Within LAK on r²SCAN geometries, an O atom (bonded to 4 In; 3.00 Å from the defect) at interstitial H (charge -1; as H on metal; nearest metals In at 1.8 Å, In at 3.1 Å, In at 3.4 Å, In at 3.5 Å and In at 3.5 Å) in amorphous In-Ga-Zn oxide (In:Ga:Zn = 4:1:1) (remark: such values missed their lab check; a learned potential made the glass; usually not the lowest form at this charge) is found to have a ¹⁷O quadrupole coupling constant (C_Q) of 1.42 MHz. Within PBEsol on HSE06 geometries, the point defect Au_Ga in alpha-GaN (charge 0, spin 1, about Cs symmetry, nucleus: Ga with 4 N at 1.93 to 1.95 Å, 3.32 Å from the atom with the most spin, mean of 2 alike) (remark: the ground state is unsure; the isotropic part lacks core polarization) is found to have a ⁶⁹Ga isotropic hyperfine coupling of -22.6 MHz and a b(⁶⁹Ga) (axial hf term, A∥ = a + 2b) of -0.82 MHz. a lone O ad-atom directly on InAs(110), with no layer in between was studied in rev-vdW-DF2 (remark: not checked against measurements), where its E_ads (vs. isolated atom, negative = bound) equals -4.403 eV. An O atom (bonded to 4 Zn; 3.97 Å from the defect) at interstitial H (charge +1; as a hydroxyl; nearest metals Zn at 2.4 Å, Zn at 2.4 Å, Zn at 2.5 Å, Zn at 2.7 Å and In at 2.7 Å) in amorphous mixed oxide of indium, gallium and zinc in the atomic proportions 1:1:4 was studied in HSE06 on r²SCAN geometries (remark: such values missed their lab check; a learned potential made the glass), where its ¹⁷O quadrupole coupling constant (C_Q) equals 4.01 MHz. Within r²SCAN with semicore states, an In atom (bonded to 6 O at 2.07 to 2.38 Å) in amorphous mixed oxide of indium, gallium and zinc in the atomic proportions 10:1:1 (defect-free, quenched sample 5) (remark: such values missed their lab check, which had only other elements; a learned potential made the glass) is found to have a ¹¹⁵In nuclear quadrupole coupling constant (C_Q) of 146 MHz. a Ga vacancy near the interface of Al2SiO5 on GaN(0001) (1.5 Å into the GaN from interface 2, the N face, (000-1), of GaN against Al2SiO5, at a site bonded to 4 N) was studied in HISS (remark: one site in one model; not converged with the cell's size; the same calculation in HSE06 missed its lab check), where its thermodynamic charge-state transition energy (-2/-3) from the valence band top of GaN equals 3.46 eV. Sn_i migration in tetragonal iridium oxide (IrO2) (P4_2/mnm) was studied in r²SCAN, where its QTAIM charge of Sn in the ground-state configuration equals 2.59 e, its magnetic moment of Sn in the lowest-energy state equals 0 μ_B, its ΔV_rel (ground state) equals 18.0 Å3 and its nearest tin-oxygen separation in the lowest-energy state equals 1.96 Å. polar orthorhombic HfO2 (space group Pca2_1) with 6.25% of the cations replaced by Ba and 12.5% by Ta (stress-free, one quasi-random Hf26Ta4Ba2O64 cell, uniform polarization reversal with oxygen crossing the cation planes, through Pbcm) was studied in r²SCAN (remark: not checked against measurements), where its ferroelectric switching energy barrier equals 110.2 meV per formula unit, its E_reversed − E_initial (dopants fixed in place) equals 2.7 meV per formula unit and its half of the polarisation reversal 2P_s along the c-axis equals 67.2 μC/cm². Within ωB97M-V/SMD//B3LYP-D4, the second transition state in the aqueous oxidation of the Ge-H bond of GeH(GeH3)(OH)-H (a cluster model of germanium) by H2O2 (3 further explicit waters, etchant at 1 mol/L, multistep oxidation; at this point: H-O forms, Ge-H breaks and O-O breaks) is found to have a Wiberg bond order (WBO) of the germanium–hydrogen bond to the leaving group of 0.69, an IAO charge on the central Ge atom of 0.78 e and an IAO atomic charge on the departing H atom of -0.06 e. the reaction CH2C* → CH2* + C* on Al-terminated D023-ZrAl3(110) was studied in RPBE//rev-vdW-DF2 (remark: not checked against measurements), where its reaction energy with each species adsorbed separately equals 0.13 eV. interstitial-type O defect near the boundary of non-crystalline Al2O3 on non-crystalline InGaZn4O7 (0.7 Å into the amorphous Al2O3 from interface 1, bonded to 1 Al + 3 Zn at charge +1, bonded to 1 Al + 1 Ga + 1 Zn at charge -2) was studied in r²SCAN (remark: one site in one model; shallow levels aren't counted; the defect moves or rebonds away from this site; its depth differs with its charge), where its equilibrium charge state for E_F = E_VBM of a-InGaZn4O7 equals 1 e and its q(E_F = E_CBM), a-InGaZn4O7 equals -2 e. Within HSE, the Nb_Hf-O_i complex in monoclinic HfO2 (charge -2, spin 1/2, about C1 symmetry, nucleus: Nb with 8 O at 2.03 to 2.37 Å, part of the defect and with the most spin) (remark: transition-metal guests' couplings missed their lab check; much of the isotropic part may be the PAW potential's error; the PAW potential put a test molecule's isotropic part far off; the orbital term is left out, and may be large) is found to have a smallest-magnitude ⁹³Nb A-tensor eigenvalue of -52.1 MHz, a ⁹³Nb HFC principal value (middle in magnitude) of -318 MHz, a ⁹³Nb HFC principal value (largest in magnitude) of -382 MHz and a core-polarization contribution to the ⁹³Nb isotropic hyperfine coupling constant of -49.4 MHz. Within r²SCAN, Zn interstitial in a-Na2Si2O5 (mean over cells' lowest sites) (remark: not checked against measurements; a learned potential made the glass) is found to have a (0/2+) charge transition level above the VBM of 2.76 eV. Within rev-vdW-DF2 with spin-orbit coupling, an antiparallel bilayer of CdI2-type ZnCl2 on GaS in AbbA CbA stacking (sites lettered from the bottom, anions in capitals, strained to a common lattice) (remark: not checked against measurements) is found to have an E_VBM − E_vac (top-side vacuum, k at 0.27 of Γ→K) of -6.349 eV, a layer 1 character of the valence-band maximum (bottom layer = 1) of 96 %, a layer 2 character of the valence-band maximum (bottom layer = 1) of 4 %, a M-valley conduction band edge E_c relative to the vacuum level on the upper side of -3.891 eV, a contribution of layer 1 from the bottom to the conduction band minimum of 87 % and a contribution of layer 2 from the bottom to the conduction band minimum of 13 %. Within HSE06 ΔSCF on r²SCAN+rVV10 geometries, a Mo atom (in C4H13MoN2O; bonded to 2 N and O, and to O of the surface) of the adsorbed product of the step O-Mo(NMe2)3* + H2O → O-Mo(NMe2)2(OH)* + HNMe2 (earlier: Mo(NMe2)4 binds at O-H and loses NMe2 as HNMe2) on silanol-terminated SiO2 (α-cristobalite, (101) face) with 4.9 single ≡Si–OH sites per nm² (coverage 0.61 per nm²) (remark: its lab check passed, but had no case like this; not fully relaxed in its magnetic state; its calibration, in a metal, may not carry over; the product may have lower forms; less sure for a transition metal in a compound) is found to have an E_B(Mo 3d5/2) (adsorbate-free surface E_vac = 0, calibrated to one experimental line) of 235.64 eV. Within LDA, polar orthorhombic (Pca21) Hf0.5Zr0.5O2 with Ca on 6.25% of the cation sites and compensating vacancies on 3.12% of the O sites ((111) film at -2% biaxial strain, one quasi-random Hf15Zr15Ca2O62 cell, uniform polarization reversal with the polar and spacer layers swapping roles) (remark: the same calculation in r2SCAN+rVV10 missed its lab check; real films switch at far lower fields) is found to have an intrinsic coercive field for forward switching, from the steepest slope of the energy path of 11.3 MV/cm and an intrinsic coercive field from the maximum slope of the switching path, backward of 3.3 MV/cm.